Computed values

Q: What does PBEsol on r2SCAN geometries give for a single interstitial Si atom in a-WN (atom relaxed after insertion at the largest voids, unweighted mean over sites) (remark: not checked against measurements; a learned potential made the glass)?
A: The solution energy with respect to elemental bulk Si is -0.41 eV.

Task: estimate the HSE06 on r2SCAN geometries result for one In atom inserted into a silicon-rich a-SiN:H network containing 13% hydrogen (q = 0, average of the lowest-energy sites of the cells) (remark: not checked against measurements; the glass is a bond-switching model; charge or spin leaves the guest in some cells).
Answer: solution energy relative to a free In atom -0.38 eV

Q: What does PBEsol on r2SCAN geometries give for Hf on Al's site in Al3Sc [Pm-3m] (rich limits set by the pure elements or spontaneous vacancies, ignoring other compounds) (remark: not checked against measurements)?
A: The dissolution energy of Hf from bulk Hf (Al-rich) is 1.19 eV and the dissolution energy of Hf from bulk Hf (Sc-rich) is 0.56 eV.

Q: What does rev-vdW-DF2 on r2SCAN+rVV10 geometries give for one N2 molecule in amorphous SiO2 of ordinary density, built by bond switching (at one cell's lowest site, centred 3.24 Å from the nearest atom of the undisturbed glass, closest contact N to O 3.15 Å) (remark: not checked against measurements; the glass is a bond-switching model)?
A: The energy of solution from the gas phase (negative if energetically favourable) is -0.27 eV.

Q: What does r2SCAN+rVV10 give for one Ne atom in non-crystalline SiCN hydrogenated to 39 at.% H (cell formula Si36N22C28H54) (min.-energy site, 1 cell, d(center–nearest atom) = 2.67 Å in pristine glass, min. contact d(Ne···H) = 2.67 Å) (remark: not checked against measurements; the glass is a bond-switching model)?
A: The energy of solution from the gas phase (negative if energetically favourable) is -0.13 eV and the zero-point vibrational energy (ZPVE) correction to the solution energy is 0.01 eV.

Task: estimate the DFT-r2SCAN result for Ca dissolved interstitially in amorphous silicon nitride SiN:H with 20% H (in charge state +2, EF = (E_VBM + E_CBM)/2, averaged over the most favourable site per cell) (remark: not checked against measurements; the glass is a bond-switching model; the guest binds to a flaw of the glass in some cells).
Answer: solution energy with respect to elemental bulk Ca -1.45 eV and solution energy relative to a free Ca atom -3.55 eV

Q: What does r2SCAN+rVV10 on r2SCAN geometries give for Al dissolved interstitially in amorphous silicon nitride SiN:H with 20% H (in charge state +2, EF = (E_VBM + E_CBM)/2, averaged over the most favourable site per cell) (remark: not checked against measurements; the glass is a bond-switching model; charge or spin leaves the guest in some cells; the guest binds to a flaw of the glass in some cells)?
A: The solution energy with respect to elemental bulk Al is 1.43 eV and the solution energy relative to a free Al atom is -2.31 eV.

Task: estimate the optB86b-vdW on r2SCAN geometries result for interstitial Al in HfN [Fm-3m] (remark: not checked against measurements; it pushes an atom of N off its site).
Answer: Al defect formation energy (reference: elemental bulk Al) 9.08 eV

Task: estimate the r2SCAN+rVV10 on rescaled r2SCAN geometries result for the V_C–B complex in TaC [Fm-3m] (B coordinated by 6 Ta, vacancy formation energy included, referenced to α-rhombohedral B and elemental C) (remark: not checked against measurements).
Answer: E_sol (no ZPE) -0.03 eV

Q: What does rev-vdW-DF2 on r2SCAN+rVV10 geometries give for one H2 molecule in amorphous MgSiO3 (at one cell's lowest site, centred 2.36 Å from the nearest atom of the undisturbed glass, closest contact H to O 2.32 Å) (remark: not checked against measurements; a learned potential made the glass)?
A: The energy of solution from the gas phase (negative if energetically favourable) is 0.10 eV.

Q: What does PBEsol on r2SCAN geometries give for a single interstitial Ag atom in a-TiSi (atom relaxed after insertion at the largest voids, unweighted mean over sites) (remark: not checked against measurements; a learned potential made the glass)?
A: The solution energy with respect to elemental bulk Ag is 1.08 eV.

Task: estimate the PBEsol on r2SCAN geometries result for the Ag(Ru) defect in Ru [P6_3/mmc] (remark: not checked against measurements).
Answer: Ag defect formation energy (reference: elemental bulk Ag) 1.89 eV

Q: What does RPBE on rescaled r2SCAN geometries give for H bound to a monovacancy in Pt [Fm-3m] (H neighboring 3 Pt, incl. vacancy formation, μ_H from H2(g)) (remark: not checked against measurements; run without spin, though r2SCAN would give the crystal moments)?
A: The E_sol (no ZPE) is 0.67 eV and the solution energy including r2SCAN zero-point energy is 0.71 eV.

Q: What does DD-PBE0 on r2SCAN geometries give for Sn dissolved interstitially in amorphous silicon nitride SiN:H with 20% H (in charge state +3, EF = (E_VBM + E_CBM)/2, averaged over the most favourable site per cell) (remark: not checked against measurements; the glass is a bond-switching model; charge or spin leaves the guest in some cells; the guest binds to a flaw of the glass in some cells)?
A: The solution energy relative to a free Sn atom is 2.29 eV.

Q: What does DFT-r2SCAN give for the Zn(W) defect in WN [Pm-3m] (Δμi ≤ 0 and vacancy E_f ≥ 0 as the only bounds on the rich limits, no limits from other compounds) (remark: not checked against measurements)?
A: The dissolution energy of Zn from bulk Zn (W-rich) is 2.70 eV and the dissolution energy of Zn from bulk Zn (N-rich) is 1.74 eV.

Q: What does PBEsol on r2SCAN geometries give for an interstitial La impurity in a-Si:H with hydrogen concentration of 10 at.% (in charge state +3, EF = (E_VBM + E_CBM)/2, averaged over the most favourable site per cell) (remark: not checked against measurements; a learned potential made the glass; the glass settled further in some cells; this method may prefer other sites)?
A: The solution energy with respect to elemental bulk La is -0.96 eV and the solution energy relative to a free La atom is -5.71 eV.

Q: What does DFT-r2SCAN give for an extra Ga atom in amorphous sp²-bonded BN (charge +3, Fermi level at mid-gap, mean over cells' lowest sites) (remark: not checked against measurements; the glass is a bond-switching model; the glass settled further in some cells; charge or spin leaves the guest in some cells; an electronic state is unsure)?
A: The solution energy with respect to elemental bulk Ga is 3.99 eV and the solution energy relative to a free Ga atom is 1.16 eV.

Q: What does r2SCAN+rVV10 on r2SCAN geometries give for a single interstitial Rh atom in a-Si3N4 (in charge state -1, EF = (E_VBM + E_CBM)/2, averaged over the most favourable site per cell) (remark: not checked against measurements; a learned potential made the glass; the guest binds to a flaw of the glass in some cells)?
A: The solution energy with respect to elemental bulk Rh is 1.36 eV and the solution energy relative to a free Rh atom is -4.43 eV.

Task: estimate the PBEsol on r2SCAN geometries result for an extra Al atom in organosilicate glass (SiCOH) with one methyl group to three Si (charge 0, mean over cells' lowest sites) (remark: not checked against measurements; the glass is a bond-switching model).
Answer: solution energy with respect to elemental bulk Al 2.29 eV and solution energy relative to a free Al atom -1.52 eV

Task: estimate the DFT-r2SCAN result for Sn dissolved interstitially in a-SiCN:H with 39% H (q = 0, average of the lowest-energy sites of the cells) (remark: not checked against measurements; the glass is a bond-switching model).
Answer: solution energy with respect to elemental bulk Sn 1.25 eV and solution energy relative to a free Sn atom -1.88 eV

Q: What does r2SCAN on r2SCAN+rVV10 geometries give for one He atom in amorphous SiO2 with one OH group per six Si atoms (Si36O75H6 model) (at one cell's lowest site, centred 3.2 Å from the nearest atom of the undisturbed glass, closest contacts He to O 3.20 Å and He to O 3.21 Å) (remark: not checked against measurements; the glass is a bond-switching model)?
A: The energy of solution from the gas phase (negative if energetically favourable) is -0.01 eV.

Task: estimate the DFT-r2SCAN result for the C(i) defect in RuAl [Pm-3m] (most favorable C site, 2 Al + 4 Ru coordination, μ_C = μ(diamond)) (remark: not checked against measurements).
Answer: E_sol (no ZPE) 1.17 eV

Task: estimate the PBEsol on r2SCAN geometries result for Mg on Ni's site in NiSi [Pnma] (rich limits set by the pure elements or spontaneous vacancies, ignoring other compounds) (remark: not checked against measurements).
Answer: dissolution energy of Mg from bulk Mg (Ni-rich) 2.88 eV and dissolution energy of Mg from bulk Mg (Si-rich) 1.70 eV

Q: What does r2SCAN on r2SCAN+rVV10 geometries give for one Ne atom in amorphous SiOCN with 11 at.% H (Si40O40N18C10H14 model) (min.-energy site, 1 cell, d(center–nearest atom) = 2.88 Å in pristine glass, min. contact d(Ne···H) = 2.87 Å) (remark: not checked against measurements; the glass is a bond-switching model)?
A: The energy of solution from the gas phase (negative if energetically favourable) is -0.05 eV.

Q: What does DFT-r2SCAN give for one Ga interstitial in organosilicate glass (SiCOH) with one CH3 per Si (q = 0, average of the lowest-energy sites of the cells) (remark: not checked against measurements; the glass is a bond-switching model)?
A: The solution energy with respect to elemental bulk Ga is 2.55 eV and the solution energy relative to a free Ga atom is -0.29 eV.

Q: What does RPBE on rescaled r2SCAN geometries give for the V_Ti–F complex in TiAl3 [I4/mmm] (F neighboring 3 Al, incl. Ti vacancy formation, μ_F from HF with H2 as product, μ_Ti from pure Ti) (remark: not checked against measurements)?
A: The E_sol (no ZPE) is 2.52 eV and the solution energy including r2SCAN zero-point energy is 2.45 eV.

Q: What does DFT-r2SCAN give for the Zr(Al) defect in CuAl2 [I4/mcm] (Δμi ≤ 0 and vacancy E_f ≥ 0 as the only bounds on the rich limits, no limits from other compounds) (remark: not checked against measurements)?
A: The dissolution energy of Zr from bulk Zr (Cu-rich) is -0.96 eV and the dissolution energy of Zr from bulk Zr (Al-rich) is -0.72 eV.

Q: What does optB86b-vdW on r2SCAN geometries give for the Co(Al) defect in NiAl [Pm-3m] (Δμi ≤ 0 and vacancy E_f ≥ 0 as the only bounds on the rich limits, no limits from other compounds) (remark: not checked against measurements)?
A: The dissolution energy of Co from bulk Co (Ni-rich) is 0.42 eV and the dissolution energy of Co from bulk Co (Al-rich) is 1.49 eV.

Q: What does DFT-r2SCAN give for O trapped at a vacancy of N in Ta2N [P-31m] (the lowest of the inequivalent N sites, O next to 6 Ta, including the vacancy's formation, O taken from H2O with release of H2, removed N referred to the pure element) (remark: not checked against measurements)?
A: The E_sol (no ZPE) is 2.18 eV and the heat of solution with zero-point correction is 1.95 eV.

Q: What does PBE0-D3(BJ) on r2SCAN+rVV10 geometries give for one N2 molecule in low-k organosilicate glass (SiCOH) with a 1:1 CH3:Si ratio (Si22C22O33H66 supercell) (min.-energy site, 1 cell, d(center–nearest atom) = 2.39 Å in pristine glass, min. contact d(N···H) = 2.76 Å) (remark: not checked against measurements; the glass is a bond-switching model)?
A: The energy of solution from the gas phase (negative if energetically favourable) is -0.19 eV.

Task: estimate the HSE06 on r2SCAN geometries result for Cu dissolved interstitially in amorphous silicon nitride SiN:H with 20% H (in charge state -1, EF = (E_VBM + E_CBM)/2, averaged over the most favourable site per cell) (remark: not checked against measurements; the glass is a bond-switching model; the guest binds to a flaw of the glass in some cells).
Answer: solution energy relative to a free Cu atom -1.28 eV

Task: estimate the PBEsol on r2SCAN geometries result for an extra Zn atom in amorphous InGaZnO4 (charge +2, Fermi level at mid-gap, mean over cells' lowest sites) (remark: not checked against measurements; a learned potential made the glass).
Answer: solution energy with respect to elemental bulk Zn -2.56 eV and solution energy relative to a free Zn atom -4.14 eV